Computed values

| Crystal | Symmetry | System | Theory | Remark | Result |
|---|---|---|---|---|---|
| CaMgSb2 | - | film, in (100) orientation,, ~9 Å slab cut parallel to {100} of the tetragonal parent structure, with Li occupying the outermost Mg sites | HISS | - | theoretical E_gap 0.00 eV |
| Rb2PdSSe | Imm2, no. 44 | neutral Va(Pd) defect, simulation box of 35 atoms | r²SCAN | doubtful: the run may have ended in a false, metastable or unconverged electronic or spin state | net spin magnetization integrated over the cell 2 Bohr magnetons |